[r2SCAN] Sc3RuC4 (Immm): elongation of the equilibrium morphology = 1.07, degree of flatness of the equilibrium particle shape = 1.2, area-averaged γ of the equilibrium crystal shape (ECS) = 1.778 J/m2, E_f of a 5 nm nanoparticle = -0.416 eV/atom, equilibrium crystal shape (ECS) sphericity Ψ = 0.89
[r2SCAN] Li2Pd2H (P4/mmm): elongation of the equilibrium morphology = 1, degree of flatness of the equilibrium particle shape = 1.06, area-averaged γ of the equilibrium crystal shape (ECS) = 0.92 J/m2, E_f of a 5 nm nanoparticle = -0.303 eV/atom, equilibrium crystal shape (ECS) sphericity Ψ = 0.92, proportion of the equilibrium crystal habit covered by {001} faces = 7.7 %
[r2SCAN+rVV10] sulvanite-type Cu₃TaSe₄ (P4̄3m): elongation of the equilibrium morphology = 1, degree of flatness of the equilibrium particle shape = 1, largest {hkl} Wulff area fraction = 74 %, area-averaged γ of the equilibrium crystal shape (ECS) = 0.642 J/m2, E_f of a 5 nm nanoparticle = -0.446 eV/atom
[r2SCAN+rVV10] Sr₃In₈Sn₃ (Immm): elongation of the equilibrium morphology = 1.04, degree of flatness of the equilibrium particle shape = 1.01, largest {hkl} Wulff area fraction = 38 %, area-averaged γ of the equilibrium crystal shape (ECS) = 0.61 J/m2, E_f of a 5 nm nanoparticle = -0.259 eV/atom, equilibrium crystal shape (ECS) sphericity Ψ = 0.95
[r2SCAN] Ti₂Cu₃ (P4/nmm): elongation of the equilibrium morphology = 1.09, degree of flatness of the equilibrium particle shape = 1, area-averaged γ of the equilibrium crystal shape (ECS) = 2.077 J/m2, E_f of a 5 nm nanoparticle = 0.089 eV/atom, equilibrium crystal shape (ECS) sphericity Ψ = 0.94
[r2SCAN+rVV10] HfTiN₂ (P4/mmm): elongation of the equilibrium morphology = 1.04, degree of flatness of the equilibrium particle shape = 1, largest {hkl} Wulff area fraction = 63 %, area-averaged γ of the equilibrium crystal shape (ECS) = 1.91 J/m2, E_f of a 5 nm nanoparticle = -1.783 eV/atom, equilibrium crystal shape (ECS) sphericity Ψ = 0.82
[r2SCAN+rVV10] Na₃ZnF₆ (P2₁/c): elongation of the equilibrium morphology = 1.01, degree of flatness of the equilibrium particle shape = 1.068, largest {hkl} Wulff area fraction = 25 %, area-averaged γ of the equilibrium crystal shape (ECS) = 0.55 J/m2, E_f of a 5 nm nanoparticle = -2.556 eV/atom, equilibrium crystal shape (ECS) sphericity Ψ = 0.94
[r2SCAN] Ta₃Ru₅B₂ (P4/mbm): elongation of the equilibrium morphology = 1.04, degree of flatness of the equilibrium particle shape = 1, largest {hkl} Wulff area fraction = 34 %, area-averaged γ of the equilibrium crystal shape (ECS) = 3.137 J/m2, E_f of a 5 nm nanoparticle = -0.261 eV/atom, equilibrium crystal shape (ECS) sphericity Ψ = 0.97
[r2SCAN] AlB2-type VB₂ (P6/mmm): elongation of the equilibrium morphology = 1, degree of flatness of the equilibrium particle shape = 1.11, area-averaged γ of the equilibrium crystal shape (ECS) = 2.154 J/m2, E_f of a 5 nm nanoparticle = -0.632 eV/atom, equilibrium crystal shape (ECS) sphericity Ψ = 0.88
[r2SCAN] ScSi3 (Cmcm): elongation of the equilibrium morphology = 1.07, degree of flatness of the equilibrium particle shape = 1.06, largest {hkl} Wulff area fraction = 33 %, area-averaged γ of the equilibrium crystal shape (ECS) = 1.17 J/m2, E_f of a 5 nm nanoparticle = -0.168 eV/atom, equilibrium crystal shape (ECS) sphericity Ψ = 0.95
[r2SCAN] TaFeB₃ (Cmcm): elongation of the equilibrium morphology = 1.02, degree of flatness of the equilibrium particle shape = 1.04, area-averaged γ of the equilibrium crystal shape (ECS) = 2.236 J/m2, E_f of a 5 nm nanoparticle = -0.365 eV/atom, equilibrium crystal shape (ECS) sphericity Ψ = 0.90
[r2SCAN] FeZn₂ (Cmcm): elongation of the equilibrium morphology = 1.07, degree of flatness of the equilibrium particle shape = 1.15, largest {hkl} Wulff area fraction = 25 %, area-averaged γ of the equilibrium crystal shape (ECS) = 1.359 J/m2, E_f of a 5 nm nanoparticle = 0.122 eV/atom, equilibrium crystal shape (ECS) sphericity Ψ = 0.93
[r2SCAN] Ga₃AlN₄ (Pm): elongation of the equilibrium morphology = 1.37, degree of flatness of the equilibrium particle shape = 1.045, largest {hkl} Wulff area fraction = 26 %
[r2SCAN] Y₂PSe (I4₁/amd): elongation of the equilibrium morphology = 1.09, degree of flatness of the equilibrium particle shape = 1, largest {hkl} Wulff area fraction = 59 %, area-averaged γ of the equilibrium crystal shape (ECS) = 0.72 J/m2, E_f of a 5 nm nanoparticle = -1.876 eV/atom, equilibrium crystal shape (ECS) sphericity Ψ = 0.82
[r2SCAN] Zr₂Ir₃Si₄ (Cmce): elongation of the equilibrium morphology = 1, degree of flatness of the equilibrium particle shape = 1.06, largest {hkl} Wulff area fraction = 28 %, area-averaged γ of the equilibrium crystal shape (ECS) = 1.931 J/m2, E_f of a 5 nm nanoparticle = -0.756 eV/atom, equilibrium crystal shape (ECS) sphericity Ψ = 0.95
[r2SCAN+rVV10] MgCdTe₂ (P4̄m2): elongation of the equilibrium morphology = 1, degree of flatness of the equilibrium particle shape = 1.05, largest {hkl} Wulff area fraction = 61 %, area-averaged γ of the equilibrium crystal shape (ECS) = 0.42 J/m2, E_f of a 5 nm nanoparticle = -0.652 eV/atom, equilibrium crystal shape (ECS) sphericity Ψ = 0.91